Calculated properties

formula  symmetry  case  method  remark  lowest resonant phonon-scattering frequency (sharp or broad, from the scattering phase shifts) [THz]
4H-silicon carbide  No. 186  Au-for-Si substitution, 4H, Si(h) site, neutral charge state, 3 unpaired electrons  PBEsol (partly with r2SCAN force constants) + T-matrix  not checked against measurements; leaves out scattering by the defect's spin or reorientation; from a small supercell, whose images affect the defect strongly  2.8
MgO  Fm-3m  Pb on Mg's site, charge +2  r2SCAN + T-matrix  not checked against measurements; the defect's scattering is probably a little low; a charged defect's resonance can depend on the cell's size  3.7
ZnInGaO4  R3m  vacancy on In's site, ordered model, charge -3  HSE06 (partly with r2SCAN force constants) + T-matrix  not checked against measurements; the defect's scattering is probably a little low; a charged defect's resonance can depend on the cell's size; the real, disordered material conducts heat much less well; a lower structure may have been missed; this charge state may not be the stable one  3.1
diamond (carbon)  -  substitutional Y, charge state q = 0, spin S = 1/2  r2SCAN + T-matrix  not checked against measurements; leaves out scattering by the defect's spin or reorientation; rough, as a distortion around the defect is nearly unstable  2.1